Calculated properties

We ran DFT (r2SCAN) on NbSi2 (Cmcm, #63) (remark: without LO-TO splitting) and found that its highest Γ-point phonon frequency is 448 1/cm.
We ran MACE-MPA-0 (machine-learned potential) on MnZn2CoSe4 (P-42m) (+0.75% uniaxial strain along [001]) (remark: doubtful: it relaxed to a cell whose proportions differ from the given one's by over 8%; without LO-TO splitting) and found that its highest Γ-point phonon frequency is 199 1/cm.
We ran DFT-PBEsol on In2ZnCo6Sc3 (C2/m, #12) (remark: without LO-TO splitting) and found that its highest Γ-point phonon frequency is 281 1/cm.
We ran DFT-PBEsol on TlNaI2 (R3m, #160) (remark: without LO-TO splitting) and found that its highest Γ-point phonon frequency is 126 1/cm.
We ran DFT (r2SCAN) on ScPtCu2 (P4/mmm) (at 10 GPa) (remark: without LO-TO splitting) and found that its highest Γ-point phonon frequency is 277 1/cm.
We ran SevenNet-0 (machine-learned potential) on InHg2CuSe4 (I-4, #82) (remark: without LO-TO splitting) and found that its highest Γ-point phonon frequency is 190 1/cm.
When ZnHgCd4S6 (P3m1, #156) (cell parameters taken from Cd4HgZnSe6) is calculated with Stillinger-Weber (force field) (remark: without LO-TO splitting), the highest Γ-point phonon frequency is 385 1/cm.
We ran DFT (r2SCAN) on In2Pt2LaB (P4/mmm, #123) (remark: without LO-TO splitting) and found that its highest Γ-point phonon frequency is 372 1/cm.